Computed values

amorphous Ga2O3, O atom (bonded to 3 Ga at 1.81 to 1.99 Å), defect-free, quenched sample 7 by r2SCAN with semicore states (remark: such values missed their lab check; a learned potential made the glass) → C_Q(¹⁷O) 4.64 MHz
a free-standing (-111) film of 6 cation layers cut from monoclinic (P21/c) ZrO2, bare, doped with 1 Ca for Zr and 1 O vacancy per 44 Å² cell, dopants in the second cation layer by LDA on r2SCAN+rVV10 geometries (remark: the same calculation in r2SCAN+rVV10 missed its lab check; includes a move of the O vacancy to the surface) → segregation energy per Ca atom from the film center, negative if favored -1.115 eV per Ca
ZrO$_2$:Ga (Pca2₁, 6.25% cation-site substitution, 1.56% of O sites vacant for charge balance), coherent with the (111) plane of the polar phase at +2% biaxial strain, in its own most stable orientation, one SQS supercell (Zr$_{30}$Ga$_2$O$_{63}$) by DFT-LDA (remark: not checked against measurements) → short lattice constant of the pseudocubic cell 5.038 angstrom, intermediate edge length of the pseudocubic cell 5.049 angstrom, longest pseudocubic lattice parameter 5.243 angstrom
AlSb in #216, Cu interstitial at the Sb-core 30° Shockley partial dislocation, Burgers vector 1/6⟨112⟩, line along ⟨110⟩, glide plane (111), core structure: glide set, with its core atoms paired along the line, one defect per 17.5 Å of line by r2SCAN meta-GGA (remark: not checked against measurements) → ε(+1/-1) − E$_{VBM}$ in the bulk 1.04 eV